Computed values

formula & space group & case & theory & remark & result \\
\hline
reaction Rh(cod)(Cp)* + O* → Rh(cod)* + cyclo[CH(O)CHCHCHCH]* on Rh(111) precovered with 5.1 O per nm² & - & 1.57 nm² cell, cod: 1,5-cyclooctadiene & harmonic transition-state theory on optB88-vdW//rev-vdW-DF2 & the same calculation in rev-vdW-DF2 missed its lab check on clean surfaces' barriers; the path may rise further; only an estimate, as no saddle converged; may be too fast, as any rise to the separated fragments isn't counted & log10 of the site-normalized forward rate constant in s⁻¹ at unit coverages, 200 °C 0.1; log10 of the site-normalized forward rate constant in s⁻¹ at unit coverages, 300 °C 2.2; log10 of the site-normalized forward rate constant in s⁻¹ at unit coverages, 400 °C 3.7 \\
InGaZnO$_{4}$ (amorphous, low density, 4.75 g/cm³) & - & O atom (bonded to 2 In and 1 Ga; 2.67 Å from the defect) at interstitial H (charge -1; as H on metal; nearest metals In at 1.9 Å, In at 1.9 Å, Ga at 3.2 Å, Ga at 3.2 Å and Zn at 3.3 Å) & DFT (r2SCAN) & not checked against measurements; a learned potential made the glass; usually not the lowest form at this charge; includes a lasting rearrangement of the glass; without the cell's charged background, about 0.2 eV higher per unit of positive charge; with the core hole its sign may differ & O 1s binding energy shift without final-state effects, relative to the O average in the defect-free film -0.21 eV; initial-state ΔBE(O 1s) vs. the same atom without the defect -0.02 eV \\
clean (0001) surface of ruthenium & - & surface Ru atom (bonded to 9 Ru, and to N of the adsorbate; 0.2 Å above the adsorbate-free surface's top heavy atom) beside the adsorbed product of the step SiH3(NiPr2) → SiH3* + NiPr2*, θ = 0.99 nm⁻² & r2SCAN on r2SCAN+rVV10 geometries & the product may have lower forms & Bader charge on Ru in the ground state 0.25 e; net Bader charge of the core-ionized ruthenium atom, core-hole charge included -0.06 e \\
($\bar{1}$11)-oriented β-ZrF$_{4}$ surface & - & reaction Zr* + 4 F* + 3 Sn(acac)2(g) → Zr vacancy + ZrF(acac)3(g) + 3 SnF(acac)(g) at a top Zr atom (originally bonded to 6 F), 1.80 nm² supercell & HSE06-D3(BJ)//r2SCAN+rVV10 & r2SCAN+rVV10 missed its lab check on which materials etch & energy change of the overall reaction per etched atom 1.59 eV \\
gas-phase dissociative electron attachment e⁻ + Hf(NMe2)2(OH)2 → Hf(NMe2)2(OH) + OH⁻ & - & - & B2GP-PLYP-D3(BJ)//ωB97X-D3(BJ) & not checked against measurements & thermodynamic threshold energy at 0 K 4.00 eV \\
wurtzite CoO(0001) with 5.7 bridging OH per nm² (a model of cobalt's native oxide) & - & reaction Mo(CO)6 → Mo(CO)5* + CO, 1.40 nm² cell, gas at 10 Pa & transition-state theory on optB88-vdW//r2SCAN+rVV10 & r2SCAN+rVV10 missed its lab check on sticking probabilities; this method nearly closes the oxide's gap & Arrhenius activation energy for reaction from the adsorbed state (250 °C) 0.75 eV; decadic logarithm of the rate coefficient in s⁻¹ for reaction out of the adsorbed state at 250 °C 4.6; lg(k$_{rev}$/s⁻¹), T = 250 °C 8.2; log10 of the reactive uptake coefficient at 250 °C -7.3 \\
one Re atom on free-standing monolayer 1H-MoS2 with O in place of one S of the upper face & - & - & RPBE on r2SCAN+rVV10 geometries & the same calculation in r2SCAN+rVV10 missed its lab check; a second code binds it more weakly & binding energy at the global-minimum site with respect to the free atom, positive if bound 2.50 eV; ΔE$_{TS}$ for atom permeation, referenced to the gas-phase atom 0.77 eV \\
N$_{2}$H$_{4}$/Mo(110) adsorption system & - & - & detailed balance with unit sticking on optB88-vdW//rev-vdW-DF2 & the same calculation in rev-vdW-DF2 missed its lab check on binding energies & log₁₀ of the desorption rate coefficient in s⁻¹ at 200 °C -0.4; log₁₀ of the desorption rate coefficient in s⁻¹ at 300 °C 2.6; log₁₀ of the desorption rate coefficient in s⁻¹ at 400 °C 4.7 \\
4H-SiC & P63mc & Li on Si's site, 4H polytype, quasi-cubic (k) Si site, neutral, 3 unpaired electrons, 1e20 defects/cm³, 300 K, relaxation-time approximation & HSE06 (partly with r2SCAN force constants) + T-matrix and Boltzmann transport & the same calculation in r2SCAN missed its lab check; leaves out scattering by the defect's spin or reorientation; the change in the bonds probably reaches beyond the atoms calculated; from a small supercell, whose images affect the defect strongly & phonon frequency at 50% cumulative lattice thermal conductivity 2.6 THz; phonon mean free path ℓ at which the normalised accumulated κ is 50% 1500 nm \\
α-quartz SiO2(0001) with 9.7 geminal silanols per nm², after replacing 9.7 OH per nm² by F & - & 1.44 nm² cell & r2SCAN+rVV10 & - & mean Bader charge before modification of surface Si bonded to 2 F of the added atoms 3.34 e; mean Bader charge of surface Si bonded to 2 added F, after modification 3.38 e; mean d(Si–O) of intact back bonds, pre-modification, surface Si receiving 2 added F 1.620 Å; mean interatomic distance along intact Si–O back bonds in the modified surface, for surface Si binding 2 added F 1.606 Å \\
amorphous In-Ga-Zn oxide (In:Ga:Zn = 3:1:1) & - & O atom (neighbours Zn at 1.94 Å (which has 4 O), Zn at 2.00 Å (4 O), In at 2.11 Å (4 O); 3.22 Å from the defect) at an O vacancy (charge +1; the missing O was bonded to 2 In and 2 Zn; nearest metals Zn at 1.7 Å, In at 2.1 Å, Zn at 2.3 Å, In at 2.4 Å and In at 3.8 Å) & LAK on r2SCAN geometries & not checked against measurements; a learned potential made the glass; it may ionize in a larger cell; this form is never the stable one in HSE06 & ¹⁷O a$_{iso}$ -74.0 MHz; ¹⁷O hyperfine tensor eigenvalue closest to zero -59.0 MHz; intermediate-magnitude principal component of the oxygen-17 hyperfine interaction -59.0 MHz; ¹⁷O hyperfine tensor eigenvalue of greatest magnitude -104 MHz \\
a-HfO$_{2}$ with OH coverage of 6.7 nm⁻² & - & O atom (bonded to Mo; accepting an H bond from O) of intact adsorbed MoO2Cl2, θ = 0.84 nm⁻² & r2SCAN+rVV10 & one small patch, and a learned potential made the glass & O-Mo bond distance 1.69 Å; H-to-acceptor distance in the hydrogen bond received from oxygen 1.99 Å; perpendicular height above the outermost heavy atom of the adsorbate-free substrate 0.2 Å \\
CH2CO adsorbed on Si-terminated CoSi2(111) & - & - & rev-vdW-DF2 & this method missed its lab check on binding energies & adsorption free energy in the harmonic approximation at 200 °C and 10 Pa -0.31 eV; adsorption free energy in the harmonic approximation at 300 °C and 10 Pa -0.03 eV; adsorption free energy in the harmonic approximation at 400 °C and 10 Pa 0.25 eV \\
halite-type Al$_{0.75}$Sc$_{0.25}$N with gallium replacing 25% of the host cations & - & relaxed lattice parameters and positions (zero stress), one Al$_{24}$Sc$_{12}$Ga$_{12}$N$_{48}$ SQS, no configurational averaging & r2SCAN+rVV10 & - & V/N$_{cation}$ 18.67 Å^3 \\
bare Si(100) in the p(2×2) buckled-dimer reconstruction & - & F atom (in C4F6, which has no bond to the surface; bonded to C; F-C 1.30 Å; one of 2 alike) of reacted octafluorocyclobutane (split into C4F6 (with no bond to the surface) and 2 × F (on Si)), θ = 0.85 nm⁻² & r2SCAN on r2SCAN+rVV10 geometries & other products may be lower; less sure, as electrons probably drifted into a level that the hole pulls down & net Bader charge of the core-ionized fluorine atom, core-hole charge included 0.07 e; Bader electrons gained by the adsorbate upon core-hole creation (overestimates the charge transfer) 0.11 \\
gas-phase reaction P(SiH3)3 → P(SiH3)2 + SiH3 & - & - & PBE0-D3(BJ) & - & bond dissociation energy at 298 K (as an enthalpy) 303.6 kJ mol⁻¹; entropy of reaction at 298 K and 1 bar 169 J/(mol K) \\